Computed values

h-BN [P6_3/mmc, No. 194], Si_B–O_N complex, at the measured lattice, charge +1, spin 1/2, about Cs symmetry, nucleus: N with 2 B at 1.43 to 1.44 Å and 1 Si at 1.68 Å, 1.68 Å from the atom with the most spin, mean of 2 alike by r2SCAN on HSE06 geometries (remark: in a test radical the isotropic part was over 25% off the all-electron value) -> ¹⁴N Fermi contact hyperfine constant 20.0 MHz, axial part b of the ¹⁴N hyperfine interaction (A∥ = a_iso + 2b) 3.83 MHz
wurtzite GaN [P63mc], Sc on Ga's site next to Zn on Ga's site, charge 0, spin 1/2, about Cs symmetry, nucleus: N with 2 Ga at 1.91 Å, 1 Zn at 1.97 Å and 1 Sc at 2.06 Å, 3.25 Å from the atom with the most spin by PBEsol on HSE06 geometries -> ¹⁴N Fermi contact hyperfine constant 1.57 MHz, axial part b of the ¹⁴N hyperfine interaction (A∥ = a_iso + 2b) 3.23 MHz, ¹⁴N NQCC -1.35 MHz, atomic spin population (Voronoi partitioning) 0.065 electrons
sinoite (Si2N2O), N_O–F_O complex, charge +1, spin 1/2, about Cs symmetry, nucleus: N with 3 Si at 1.68 to 1.74 Å, 2.64 Å from the atom with the most spin, mean of 2 alike by HSE06 hybrid DFT -> ¹⁴N Fermi contact hyperfine constant 8.71 MHz, axial part b of the ¹⁴N hyperfine interaction (A∥ = a_iso + 2b) 2.58 MHz, ¹⁴N NQCC -1.85 MHz, asymmetry parameter η 0.19, atomic spin population (Voronoi partitioning) 0.044 electrons, spin-up minus spin-down s occupation in the atom's PAW sphere 0.004 electrons
HfZrO4 [Pc], N on O's site next to Y on Hf's site, polar orthorhombic phase, Hf and Zr in alternate (001) planes, charge +3, spin 1/2, on the O site with 2 Hf and 1 Zr at a mean 2.11 Å, about C1 symmetry, nucleus: N with 2 O at 1.33 to 1.35 Å, 2 Zr at 2.26 to 2.74 Å and 1 Y at 2.34 Å, part of the defect and with the most spin by r2SCAN on HSE06 geometries (remark: in a test radical the isotropic part was over 25% off the all-electron value) -> ¹⁴N Fermi contact hyperfine constant 41.2 MHz, axial part b of the ¹⁴N hyperfine interaction (A∥ = a_iso + 2b) 33.6 MHz
β-Si3N4, Sc_Si defect, charge 0, spin 1/2, about Cs symmetry, nucleus: N with 2 Si at 1.74 Å and 1 Sc at 2.06 Å, with the most spin by DD-PBE0 on HSE06 geometries -> ¹⁴N Fermi contact hyperfine constant 21.6 MHz, axial part b of the ¹⁴N hyperfine interaction (A∥ = a_iso + 2b) 33.6 MHz, ¹⁴N NQCC 4.64 MHz, atomic spin population (Voronoi partitioning) 0.685 electrons
AlN, S_N defect, charge 0, spin 1/2, about Cs symmetry, nucleus: N with 4 Al at 1.88 to 1.89 Å, 1.89 Å from the atom with the most spin by r2SCAN on HSE06 geometries (remark: in a test radical the isotropic part was over 25% off the all-electron value) -> ¹⁴N Fermi contact hyperfine constant 25.8 MHz, axial part b of the ¹⁴N hyperfine interaction (A∥ = a_iso + 2b) 1.26 MHz
quartz-type GeO2, H_i–N_O complex, charge +1, spin 1/2, about C1 symmetry, nucleus: N with 1 H at 1.04 Å and 2 Ge at 1.91 to 1.92 Å, part of the defect and with the most spin by r2SCAN on HSE06 geometries (remark: in a test radical the isotropic part was over 25% off the all-electron value) -> ¹⁴N Fermi contact hyperfine constant 65.3 MHz, axial part b of the ¹⁴N hyperfine interaction (A∥ = a_iso + 2b) 42.8 MHz